SCAN run on Cs2F6PRb in Fm-3m, No. 225 finished: direction-averaged hole mass mh (harmonic mean) = 1.780 mₑ
PET-OMat-S (machine-learned potential) run on intermetallic VPt2Al in Fm-3m, No. 225 finished: enthalpy of formation = -0.6 eV per atom
MACE-MPA-0 (machine-learned potential) run on Ca2Pd3Si (calcium palladium silicide) in R-3m, No. 166 (remark: without LO-TO splitting) finished: top zone-centre optical mode = 256 1/cm
PBEsol run on Al3Bi2GaP2 in R3m, No. 160, -0.75% biaxial strain parallel to (0001) finished: strain energy per atom = 0.917 meV/atom, average in-plane stress (tensile positive) = -0.708 GPa
r²SCAN run on Al2As3B in P3m1, No. 156, under uniaxial strain of -0.5% in the [0001] direction finished: lattice constant a = 3.818 angstrom, lattice constant c = 9.433 angstrom, crystallographic density Dx = 4.038 g/cm3, mean nearest-neighbor separation = 2.267 angstrom, min. B–1NN distance = 2.073 angstrom, first-shell B bond distance (max.) = 2.298 angstrom
PBEsol run on LaNRh2Si2 in I4/mmm, No. 139, +1.5% biaxial strain parallel to (100) (remark: without LO-TO splitting) finished: top zone-centre optical mode = 918 1/cm
PBEsol run on intermetallic CoPt2Cu in C2/m, No. 12 finished: volume = 13 Å3/atom
PBEsol run on BiCuGe in F-43m, No. 216 finished: volume = 21 Å3/atom